First-principles data

When the aqueous conversion of [Cd(C2H2N3)(H2O)5]⁺ (octahedral, singlet, ligand bound by 1 ring N) to [Cd(C2H2N3)(H2O)4]⁺ (trigonal bipyramidal, singlet, ligand bound by 1 ring N) (balanced by liquid water; ligand, in any protonation state: 1,2,4-triazole) is calculated with ωB97M-V/SMD//B3LYP-D4 with no outer waters (remark: not checked against measurements), the standard Gibbs energy change at 25 °C is 2.7 kJ/mol.
We ran r2SCAN+rVV10 on the reaction Ge-H* + BCl3 → Ge-BCl2* + HCl on Ge(100)-(2×1):H with one H per dimer atom (supercell area of 1.28 nm²) (remark: not checked against measurements) and found that its ΔEr for forming the adsorbed products from the non-interacting reactants is 0.30 eV, its reaction energy from the separated reactants to the separated products is 0.51 eV and its E_des of the gaseous product is 0.21 eV.